DFT results

PBEsol predicts that the band of the antisymmetric C-H stretch of CH3 bonded to Si (6 modes per cell) at the reacting site before the step O-SiMe3* + ZnEt2 → O-ZnEt* + SiMe3Et (earlier: SiMe3(NMe2) binds at O-H and loses NMe2 as HNMe2) on low-cristobalite SiO₂(101) (single-silanol coverage: 4.9 nm⁻²) (computational cell 1.6 nm² in area) (remark: such values missed their lab check in r2SCAN+rVV10) has a harmonic wavenumber (intensity-weighted mean) of 3036 cm-1.

RPBE at r2SCAN's lattice predicts that the Y_Hf–N_O pair in ordered Hf₀.₅Zr₀.₅O₂ (space group Pc) (polar orthorhombic phase, Hf and Zr in alternate (001) planes, charge +3, at a 3-fold site of O, C1 symmetry, local vibrational mode: the highest of 2) (remark: its lab check passed, but had no case like this) has a harmonic wavenumber of 1089 cm-1.

PBEsol predicts that the band of the Ga-C stretch of CH3 bonded to Ga (one mode per cell) at the reacting site after the step AlMe2* → AlMe* + Me* (earlier: AlMe3 monomer dissociates at its bond to Me) on adsorbate-free amorphous InGaZnO₄ (computational cell 1.2 nm² in area) (remark: such values missed their lab check in r2SCAN+rVV10; one small patch, and a learned potential made the glass; the product may have lower forms) has a harmonic wavenumber of 589 cm-1.

r2SCAN+rVV10 gives the band of the less bonded S-H stretch of hydrogen-bonded SH2 bonded to Zn (one mode per cell) at the reacting site before the step S-H* + HfCl4 → S-HfCl3* + HCl on zinc-blende ZnS(110), with one H2S for each top Zn, a third of them split into SH and H (1.2 nm² cell) a harmonic wavenumber of 2428 cm-1 and a harmonic wavenumber with D in place of H of 1743 cm-1.

rev-vdW-DF2 gives the band of the antisymmetric Si-N stretch of NH bonded to two Si (the higher in wavenumber of 2 such; one mode per cell) at the reacting site after the step N-H* + Si(nPr)Cl3 → N-Si(nPr)Cl2* + HCl on (0001)-oriented β-Si₃N₄ with 6.0 NH₂ and 6.0 NH surface species per nm² (computational cell 1.5 nm² in area) (remark: such values missed their lab check in r2SCAN+rVV10; the product may have lower forms) a harmonic wavenumber of 993 cm-1.

PBEsol predicts that the band of the symmetric Ru-O stretch of O bonded to In and three Ru (mixed with the O-In stretch of In bonded to two C and O; one mode per cell) at the reacting site after the step InMe3 → InMe2* + Me* on Ru(0001)-(2×2)-O (hcp hollow, 1/4 ML) (computational cell 1.0 nm² in area) (remark: such values missed their lab check in r2SCAN+rVV10; another conformer than in r2SCAN+rVV10; the product may have lower forms) has a harmonic wavenumber of 535 cm-1.

RPBE at r2SCAN's lattice predicts that the Sr_Zr–C_O pair in monoclinic ZrO₂ (space group P2₁/c) (charge +2, at a 3-fold site of O, C1 symmetry, local vibrational mode: the 2nd highest of 3, an asymmetric O-C-O stretch) (remark: its lab check passed, but had no case like this; the structure may be metastable in r2SCAN) has a harmonic wavenumber of 1181 cm-1.

PBEsol predicts that the band of the O-H stretch of weakly hydrogen-bonded OH bonded to Al (one mode per cell) at the reacting site after the step O-H* + HfCl4 → O-HfCl3* + HCl on hydroxylated α-Al₂O₃(11̄02) with terminal and bridging OH densities of 4.1 and 4.1 nm⁻² (computational cell 1.2 nm² in area) (remark: such values missed their lab check in r2SCAN+rVV10; the product may have lower forms) has a harmonic wavenumber of 3685 cm-1.

RPBE at r2SCAN's lattice predicts that the S_N–B_Ga pair in hexagonal GaN (charge +1, Cs symmetry, local vibrational mode: the highest of 8) has a harmonic wavenumber of 827 cm-1.

rev-vdW-DF2 gives the band of the C-C stretch of CH3 bonded to C (mixed with the N-C stretch of CH3 bonded to N; N-C stretch of CH2 bonded to C and N; the 2nd highest in wavenumber of 3 such; one mode per cell) at the reacting site after the step Si-H* + Hf(NEtMe)4 → Si-Hf(NEtMe)3* + HNEtMe on H-terminated Si(100)-(2×1) (one H per dimer atom) (computational cell 1.2 nm² in area) (remark: the product may have lower forms) a harmonic wavenumber of 983 cm-1.

r2SCAN predicts that the Te_Sb–Si_Sb pair in zinc blende GaSb (charge 0, Cs symmetry, local vibrational mode: the 3rd highest of 3) has a harmonic wavenumber of 345 cm-1, a harmonic wavenumber (64-site cell, one k-point) of 343 cm-1 and a harmonic wavenumber (³⁰Si in place of ²⁸Si at the defect's Si) of 336 cm-1.

rev-vdW-DF2 predicts that the band of the Ge-N stretch of N bonded to two C and Ge (mixed with the skeletal bend at N bonded to two C and Ge; the higher in wavenumber of 2 such; one mode per cell) at the reacting site after the step Ge-H* + Hf(NEtMe)4 → Ge-NEtMe* + HfH(NEtMe)3 on H-terminated Ge(100)-(2×1) (one H per dimer atom) (computational cell 1.3 nm² in area) (remark: the product may have lower forms) has a harmonic wavenumber of 591 cm-1.

HSE06 at r2SCAN's lattice gives the Si_In–Al_In pair in bixbyite In₂O₃ (charge +1, C1 symmetry, local vibrational mode: the 3rd highest of 8 found about its light atoms, mainly a stretch of O-Si) (remark: its lab check passed, but had no case like this; the structure may be metastable in r2SCAN; the defect has a further local mode, which wasn't calculated) a harmonic wavenumber of 764 cm-1.

RPBE at r2SCAN's lattice gives the V_Y–N_O pair in cubic Y₂O₃ (space group Ia3̄) (charge 0, C1 symmetry, local vibrational mode: the only one, mainly a stretch of O-N) (remark: its lab check passed, but had no case like this) a harmonic wavenumber of 1410 cm-1.

PBEsol at r2SCAN's lattice predicts that C_La in hexagonal La₂O₃ (charge +1, at a 4-fold site of O, 4-fold site of O and a 4-fold site of O, C1 symmetry, local vibrational mode: the 2nd highest of 6) (remark: its lab check passed, but had no case like this; the structure may be metastable in r2SCAN) has a harmonic wavenumber of 1305 cm-1.